Computed values

According to PBE, D022 NbPd3 (space group I4/mmm) (on the lattice of NbAl3) has a resistivity–mean free path product in the basal plane of 9.267 10⁻¹⁶ Ω m².

At the PBEsol level, Sc2GeSiO7 (space group Cm) (+0.8% biaxial strain in the (010) plane) shows a computed band gap E_g of 4.3 eV.

At the PET-OMAD-S (machine-learned potential) level, TlSe-type InGaSe2 (space group I4/mcm) (-3% biaxial strain in the (100) plane) shows a strain energy per atom of 10.08 meV atom⁻¹ and an average in-plane stress (σ_xx + σ_yy)/2 (tensile > 0) of -2.334 GPa.

According to LDA, Rb6ClBr5 (space group C2/m) (remark: doubtful: it includes the strain energy of another functional's geometry) has a formation energy from the elements of -2.1 eV/atom.

At the PBEsol level, EuB6 (space group Pm-3m) (remark: without LO-TO splitting) shows a highest-frequency Γ mode without LO–TO splitting of 1286 cm^-1. Experimentally, it has a highest zone-centre phonon of 1238 cm⁻¹ (300 K, A1g, highest of the Raman-active modes, Raman scattering).

At the PBEsol level, BaGa2H2 (space group P-3m1) (+3% uniaxial strain along [0001]) (remark: without LO-TO splitting) shows a highest-frequency Γ mode without LO–TO splitting of 1400 cm^-1.

At the PBE+D3(BJ) level, W4S5Te3 (space group Pm) (at 4 GPa) shows a longest W–neighbour distance in the first coordination sphere of 2.706 Å and a relative volume change of -5.961 %.

According to PBEsol, ScSbO4 (space group I-4) has a lowest Γ-point phonon frequency excluding acoustic modes (imaginary reported as negative) of 58.91 cm^-1, an average ε_∞ of 2.434, a mean long-wavelength refractive index of 1.560 and a birefringence Δn (n_e − n_o) of 0.004.